Compound, Symmetry, System, Method, Remark, Result
alpha-Al2O3, -, "pair made of a F dopant on an O site and a Zn dopant on an Al site (F_O–Zn_Al), charge +1, spin 1/2, about C1 symmetry, nucleus: O with 4 Al at 1.87 to 2.03 Å, 2.51 Å from the atom with the most spin", DD-PBE0 on HSE06 geometries, -, isotropic ¹⁷O hyperfine coupling a -16.5 MHz; axial ¹⁷O hyperfine coupling b (A∥ = a + 2b) -18.0 MHz; quadrupole coupling eQVzz/h of ¹⁷O -1.07 MHz; net spin on the atom (in its Voronoi cell) 0.100 electrons
polar orthorhombic HfO2, "Pca2_1, #29", "pair made of a Ta dopant on a Hf site and a H interstitial (Ta_Hf–H_i), charge -3, spin 1/2, about C1 symmetry, nucleus: O with 3 Hf at 2.10 to 2.24 Å and 1 Ta at 2.33 Å, 2.33 Å from the atom with the most spin", PBEsol on HSE06 geometries, the electron may be partly the host's own, isotropic ¹⁷O hyperfine coupling a -8.47 MHz; axial ¹⁷O hyperfine coupling b (A∥ = a + 2b) -3.37 MHz; net spin on the atom (in its Voronoi cell) 0.039 electrons
HfZrO4, "Pc, #7", "pair made of a F dopant on an O site and a Ti dopant on a Hf site (F_O–Ti_Hf), polar orthorhombic phase, Hf and Zr in alternate (001) planes, charge -1, spin 1, on the O site with 2 Hf and 1 Zr at a mean 2.11 Å, about C1 symmetry, nucleus: O with 2 Zr at 2.11 to 2.18 Å, 1 Ti at 2.16 Å and 1 Hf at 2.17 Å, 2.16 Å from the atom with the most spin", r²SCAN on HSE06 geometries, in a test radical the isotropic part was over 25% off the all-electron value, isotropic ¹⁷O hyperfine coupling a 0.70 MHz; axial ¹⁷O hyperfine coupling b (A∥ = a + 2b) 0.60 MHz
wurtzite ZnO, P63mc, "Ir on Zn's site, charge +1, spin 1, about Cs symmetry, nucleus: O with 3 Zn at 1.96 to 2.04 Å and 1 Ir at 2.01 Å, 2.01 Å from the atom with the most spin, mean of 2 alike", HSE06 hybrid DFT, -, isotropic ¹⁷O hyperfine coupling a -18.7 MHz; axial ¹⁷O hyperfine coupling b (A∥ = a + 2b) 5.84 MHz; net spin on the atom (in its Voronoi cell) 0.146 electrons; net s spin on the atom (in its PAW sphere) 0.005 electrons; net p spin on the atom (in its PAW sphere) 0.100 electrons